First-principles data

[r²SCAN] Nb2HfP (Cmcm, orthorhombic), +1.5% biaxial strain in the (001) plane: N(E) within ~0.2 eV of EF = 0.388 states/eV per atom, strain energy = 7.100 meV/atom, average in-plane stress (σxx + σyy)/2 (tensile > 0) = 4.482 GPa
[LDA] CS2 (Cmce, orthorhombic), at 2 GPa: cell volume per atom = 19 Å³/atom
[GGA-PBEsol] Ni2FeRhO6 (R3, rhombohedral), R3 order with 50% unlike pairs (remark: doubtful): formation energy from the elements = -1.0 eV/atom
[PBEsol+SOC] Al3CuAg2Mo2 (P4mm, tetragonal): theoretical Eg = 0.0 eV